| crystal | space group | method | formation enthalpy [eV/atom] |
|---|---|---|---|
| LaCeN3 | Cmcm | r²SCAN | -1.38 |
| Nb3SeS4 | P3m1 | r²SCAN+rVV10 | -1.20 |
| PdZr4Te8 | P-3m1 | r²SCAN | -0.98 |
| Ca3PN | Pnma | r²SCAN | -1.25 |
| BaSr8CaSi4Se8 | Pmn21 | r²SCAN | -1.81 |
| TiBeC | P63/mmc | r²SCAN | -0.64 |
| Rh4Sb3Te5 | R3 | r²SCAN+rVV10 | -0.54 |
| Rh2In3As | Fmm2 | r²SCAN | -0.35 |